Computed values

amorphous silicon lanthanum barium potassium oxide (Si0.75La0.11Ba0.08K0.06O1.775) by r2SCAN+rVV10 (remark: a learned potential made the glass; this method failed its lab check; its conductivities tend to be low) -> Allen-Feldman thermal conductivity at 100 K 0.358 W/m·K, Allen-Feldman thermal conductivity at 150 K 0.481 W/m·K, Allen-Feldman thermal conductivity at 200 K 0.569 W/m·K, Allen-Feldman thermal conductivity at 250 K 0.633 W/m·K, Allen-Feldman thermal conductivity at 400 K 0.751 W/m·K, Allen-Feldman thermal conductivity at 500 K 0.794 W/m·K
amorphous AlLaMgON (25.8 at.% Al, 14.2 at.% La, 3 at.% Mg, 45 at.% O and 12 at.% N) by r2SCAN+rVV10 (remark: a learned potential made the glass; this method failed its lab check; its conductivities tend to be low) -> Allen-Feldman thermal conductivity at 100 K 0.388 W/m·K, Allen-Feldman thermal conductivity at 150 K 0.572 W/m·K, Allen-Feldman thermal conductivity at 200 K 0.710 W/m·K, Allen-Feldman thermal conductivity at 250 K 0.809 W/m·K, Allen-Feldman thermal conductivity at 400 K 0.971 W/m·K, Allen-Feldman thermal conductivity at 500 K 1.02 W/m·K
amorphous aluminum silicon titanium lanthanum oxide (Al0.58Si0.25Ti0.11La0.06O1.68) by r2SCAN+rVV10 (remark: a learned potential made the glass; this method failed its lab check; its conductivities tend to be low) -> Allen-Feldman thermal conductivity at 600 K 1.34 W/m·K
amorphous tantalum titanium tungsten oxide (Ta0.48Ti0.26W0.26O2.5) by r2SCAN+rVV10 (remark: a learned potential made the glass; this method failed its lab check; its conductivities tend to be low) -> Allen-Feldman thermal conductivity at 600 K 0.771 W/m·K
amorphous silicon yttrium boron oxide (Si0.55Y0.4B0.05O1.775) by r2SCAN+rVV10 (remark: a learned potential made the glass; this method failed its lab check; its conductivities tend to be low) -> Allen-Feldman thermal conductivity at 100 K 0.395 W/m·K, Allen-Feldman thermal conductivity at 150 K 0.523 W/m·K, Allen-Feldman thermal conductivity at 200 K 0.608 W/m·K, Allen-Feldman thermal conductivity at 250 K 0.668 W/m·K, Allen-Feldman thermal conductivity at 400 K 0.770 W/m·K, Allen-Feldman thermal conductivity at 500 K 0.807 W/m·K
amorphous Hf72Ti28 oxide by r2SCAN+rVV10 (remark: a learned potential made the glass; this method failed its lab check; its conductivities tend to be low) -> Allen-Feldman thermal conductivity at 100 K 0.405 W/m·K, Allen-Feldman thermal conductivity at 150 K 0.576 W/m·K, Allen-Feldman thermal conductivity at 200 K 0.710 W/m·K, Allen-Feldman thermal conductivity at 250 K 0.809 W/m·K, Allen-Feldman thermal conductivity at 400 K 0.974 W/m·K, Allen-Feldman thermal conductivity at 500 K 1.03 W/m·K
amorphous C64H26B10 at 2.076 g/cm³ by r2SCAN+rVV10 (remark: a learned potential made the glass; this method failed its lab check; its conductivities tend to be low) -> Allen-Feldman thermal conductivity at 100 K 0.405 W/m·K, Allen-Feldman thermal conductivity at 150 K 0.699 W/m·K, Allen-Feldman thermal conductivity at 200 K 0.976 W/m·K, Allen-Feldman thermal conductivity at 250 K 1.22 W/m·K, Allen-Feldman thermal conductivity at 400 K 1.73 W/m·K, Allen-Feldman thermal conductivity at 500 K 1.94 W/m·K
amorphous Ti86Ta14 oxide by r2SCAN+rVV10 (remark: a learned potential made the glass; this method failed its lab check; its conductivities tend to be low) -> Allen-Feldman thermal conductivity at 100 K 0.476 W/m·K, Allen-Feldman thermal conductivity at 150 K 0.708 W/m·K, Allen-Feldman thermal conductivity at 200 K 0.878 W/m·K, Allen-Feldman thermal conductivity at 250 K 1.00 W/m·K, Allen-Feldman thermal conductivity at 400 K 1.20 W/m·K, Allen-Feldman thermal conductivity at 500 K 1.27 W/m·K
amorphous Nb65La18Bi12Si5 oxide by r2SCAN+rVV10 (remark: a learned potential made the glass; this method failed its lab check; its conductivities tend to be low) -> Allen-Feldman thermal conductivity at 100 K 0.357 W/m·K, Allen-Feldman thermal conductivity at 150 K 0.480 W/m·K, Allen-Feldman thermal conductivity at 200 K 0.569 W/m·K, Allen-Feldman thermal conductivity at 250 K 0.633 W/m·K, Allen-Feldman thermal conductivity at 400 K 0.741 W/m·K, Allen-Feldman thermal conductivity at 500 K 0.775 W/m·K
amorphous GeO2 by r2SCAN+rVV10 (remark: a learned potential made the glass; this method failed its lab check; its conductivities tend to be low) -> Allen-Feldman thermal conductivity at 100 K 0.360 W/m·K, Allen-Feldman thermal conductivity at 150 K 0.450 W/m·K, Allen-Feldman thermal conductivity at 200 K 0.504 W/m·K, Allen-Feldman thermal conductivity at 250 K 0.539 W/m·K, Allen-Feldman thermal conductivity at 400 K 0.600 W/m·K, Allen-Feldman thermal conductivity at 500 K 0.621 W/m·K
amorphous AlSiON (36.1 at.% Al, 7.9 at.% Si, 28 at.% O and 28 at.% N) by r2SCAN+rVV10 (remark: a learned potential made the glass; this method failed its lab check; its conductivities tend to be low) -> Allen-Feldman thermal conductivity at 100 K 0.558 W/m·K, Allen-Feldman thermal conductivity at 150 K 0.902 W/m·K, Allen-Feldman thermal conductivity at 200 K 1.17 W/m·K, Allen-Feldman thermal conductivity at 250 K 1.36 W/m·K, Allen-Feldman thermal conductivity at 400 K 1.69 W/m·K, Allen-Feldman thermal conductivity at 500 K 1.80 W/m·K
amorphous ITO (Sn:In = 53:47) by r2SCAN+rVV10 (remark: a learned potential made the glass; this method failed its lab check; its conductivities tend to be low) -> Allen-Feldman thermal conductivity at 600 K 0.924 W/m·K
amorphous Ge-doped SiO2 (13 cation % Ge) by r2SCAN+rVV10 (remark: a learned potential made the glass; the cells have voids; this method failed its lab check; its conductivities tend to be low) -> Allen-Feldman thermal conductivity at 100 K 0.450 W/m·K, Allen-Feldman thermal conductivity at 150 K 0.611 W/m·K, Allen-Feldman thermal conductivity at 200 K 0.719 W/m·K, Allen-Feldman thermal conductivity at 250 K 0.796 W/m·K, Allen-Feldman thermal conductivity at 400 K 0.933 W/m·K, Allen-Feldman thermal conductivity at 500 K 0.983 W/m·K
amorphous Ga65Al29Sn6 oxide by r2SCAN+rVV10 (remark: a learned potential made the glass; this method failed its lab check; its conductivities tend to be low) -> Allen-Feldman thermal conductivity at 600 K 1.14 W/m·K
amorphous Ti-Zr-Si-O (cation ratio Ti:Zr:Si = 65:27:8) by r2SCAN+rVV10 (remark: a learned potential made the glass; this method failed its lab check; its conductivities tend to be low) -> Allen-Feldman thermal conductivity at 600 K 1.35 W/m·K
amorphous Se-In (17 at.% In, balance Se) by r2SCAN+rVV10 (remark: a learned potential made the glass; this method failed its lab check; its conductivities tend to be low) -> Allen-Feldman thermal conductivity at 600 K 0.148 W/m·K
amorphous IZO (In:Zn = 78:22) by r2SCAN+rVV10 (remark: a learned potential made the glass; this method failed its lab check; its conductivities tend to be low) -> Allen-Feldman thermal conductivity at 100 K 0.463 W/m·K, Allen-Feldman thermal conductivity at 150 K 0.601 W/m·K, Allen-Feldman thermal conductivity at 200 K 0.695 W/m·K, Allen-Feldman thermal conductivity at 250 K 0.759 W/m·K, Allen-Feldman thermal conductivity at 400 K 0.853 W/m·K, Allen-Feldman thermal conductivity at 500 K 0.880 W/m·K
amorphous Te-Se-As (34 at.% Se and 26 at.% As, balance Te) by r2SCAN+rVV10 (remark: a learned potential made the glass; this method failed its lab check; its conductivities tend to be low) -> Allen-Feldman thermal conductivity at 600 K 0.136 W/m·K
amorphous titanium hafnium lanthanum oxide (Ti0.5Hf0.25La0.25O1.875) by r2SCAN+rVV10 (remark: a learned potential made the glass; this method failed its lab check; its conductivities tend to be low) -> Allen-Feldman thermal conductivity at 100 K 0.395 W/m·K, Allen-Feldman thermal conductivity at 150 K 0.561 W/m·K, Allen-Feldman thermal conductivity at 200 K 0.686 W/m·K, Allen-Feldman thermal conductivity at 250 K 0.777 W/m·K, Allen-Feldman thermal conductivity at 400 K 0.927 W/m·K, Allen-Feldman thermal conductivity at 500 K 0.974 W/m·K
amorphous Zr93Hf7 oxide by r2SCAN+rVV10 (remark: a learned potential made the glass; this method failed its lab check; its conductivities tend to be low) -> Allen-Feldman thermal conductivity at 600 K 1.21 W/m·K
amorphous Te-Ge-As (33 at.% Ge and 17 at.% As, balance Te) by r2SCAN+rVV10 (remark: a learned potential made the glass; this method failed its lab check; its conductivities tend to be low) -> Allen-Feldman thermal conductivity at 600 K 0.146 W/m·K
amorphous HfLaSiON (21.6 at.% Hf, 10.4 at.% La, 6.6 at.% Si, 40.6 at.% O and 20.9 at.% N) by r2SCAN+rVV10 (remark: a learned potential made the glass; this method failed its lab check; its conductivities tend to be low) -> Allen-Feldman thermal conductivity at 600 K 0.822 W/m·K
amorphous SiN0.538 (2.270 g/cc) by r2SCAN+rVV10 (remark: a learned potential made the glass; this method failed its lab check; its conductivities tend to be low) -> Allen-Feldman thermal conductivity at 600 K 0.875 W/m·K
amorphous titanium zirconium aluminum oxide (Ti0.6Zr0.25Al0.15O1.925) by r2SCAN+rVV10 (remark: a learned potential made the glass; this method failed its lab check; its conductivities tend to be low) -> Allen-Feldman thermal conductivity at 100 K 0.502 W/m·K, Allen-Feldman thermal conductivity at 150 K 0.748 W/m·K, Allen-Feldman thermal conductivity at 200 K 0.931 W/m·K, Allen-Feldman thermal conductivity at 250 K 1.06 W/m·K, Allen-Feldman thermal conductivity at 400 K 1.28 W/m·K, Allen-Feldman thermal conductivity at 500 K 1.35 W/m·K
amorphous Se-As-Ge-Ag (35 at.% As, 23 at.% Ge and 5 at.% Ag, balance Se) by r2SCAN+rVV10 (remark: a learned potential made the glass; this method failed its lab check; its conductivities tend to be low) -> Allen-Feldman thermal conductivity at 100 K 0.161 W/m·K, Allen-Feldman thermal conductivity at 150 K 0.172 W/m·K, Allen-Feldman thermal conductivity at 200 K 0.177 W/m·K, Allen-Feldman thermal conductivity at 250 K 0.179 W/m·K, Allen-Feldman thermal conductivity at 400 K 0.182 W/m·K, Allen-Feldman thermal conductivity at 500 K 0.183 W/m·K
amorphous Ge-S-Se-Si (30 at.% S, 29 at.% Se and 8 at.% Si, balance Ge) by r2SCAN+rVV10 (remark: a learned potential made the glass; this method failed its lab check; its conductivities tend to be low) -> Allen-Feldman thermal conductivity at 600 K 0.197 W/m·K
amorphous Si:H (8 at.% H, 2.207 g/cc) by r2SCAN+rVV10 (remark: a learned potential made the glass; this method failed its lab check; its conductivities tend to be low) -> Allen-Feldman thermal conductivity at 100 K 0.437 W/m·K, Allen-Feldman thermal conductivity at 150 K 0.571 W/m·K, Allen-Feldman thermal conductivity at 200 K 0.646 W/m·K, Allen-Feldman thermal conductivity at 250 K 0.691 W/m·K, Allen-Feldman thermal conductivity at 400 K 0.748 W/m·K, Allen-Feldman thermal conductivity at 500 K 0.763 W/m·K
amorphous Zr-Si-O (cation ratio Zr:Si = 64:36) by r2SCAN+rVV10 (remark: a learned potential made the glass; this method failed its lab check; its conductivities tend to be low) -> Allen-Feldman thermal conductivity at 100 K 0.414 W/m·K, Allen-Feldman thermal conductivity at 150 K 0.579 W/m·K, Allen-Feldman thermal conductivity at 200 K 0.695 W/m·K, Allen-Feldman thermal conductivity at 250 K 0.779 W/m·K, Allen-Feldman thermal conductivity at 400 K 0.918 W/m·K, Allen-Feldman thermal conductivity at 500 K 0.963 W/m·K
amorphous Ga-Zn-O (cation ratio Ga:Zn = 95:5) by r2SCAN+rVV10 (remark: a learned potential made the glass; this method failed its lab check; its conductivities tend to be low) -> Allen-Feldman thermal conductivity at 100 K 0.504 W/m·K, Allen-Feldman thermal conductivity at 150 K 0.675 W/m·K, Allen-Feldman thermal conductivity at 200 K 0.788 W/m·K, Allen-Feldman thermal conductivity at 250 K 0.866 W/m·K, Allen-Feldman thermal conductivity at 400 K 0.989 W/m·K, Allen-Feldman thermal conductivity at 500 K 1.03 W/m·K
amorphous Zr-Ta-O (cation ratio Zr:Ta = 91:9) by r2SCAN+rVV10 (remark: a learned potential made the glass; this method failed its lab check; its conductivities tend to be low) -> Allen-Feldman thermal conductivity at 600 K 1.22 W/m·K
amorphous SiLaAlON (23.6 at.% Si, 10.2 at.% La, 6.9 at.% Al, 32.7 at.% O and 26.7 at.% N) by r2SCAN+rVV10 (remark: a learned potential made the glass; this method failed its lab check; its conductivities tend to be low) -> Allen-Feldman thermal conductivity at 100 K 0.356 W/m·K, Allen-Feldman thermal conductivity at 150 K 0.526 W/m·K, Allen-Feldman thermal conductivity at 200 K 0.653 W/m·K, Allen-Feldman thermal conductivity at 250 K 0.746 W/m·K, Allen-Feldman thermal conductivity at 400 K 0.908 W/m·K, Allen-Feldman thermal conductivity at 500 K 0.964 W/m·K
amorphous SiAlMgCaON (25.7 at.% Si, 6.3 at.% Al, 5.5 at.% Mg, 4.6 at.% Ca, 31.8 at.% O and 26.1 at.% N) by r2SCAN+rVV10 (remark: a learned potential made the glass; this method failed its lab check; its conductivities tend to be low) -> Allen-Feldman thermal conductivity at 100 K 0.466 W/m·K, Allen-Feldman thermal conductivity at 150 K 0.702 W/m·K, Allen-Feldman thermal conductivity at 200 K 0.871 W/m·K, Allen-Feldman thermal conductivity at 250 K 0.994 W/m·K, Allen-Feldman thermal conductivity at 400 K 1.20 W/m·K, Allen-Feldman thermal conductivity at 500 K 1.28 W/m·K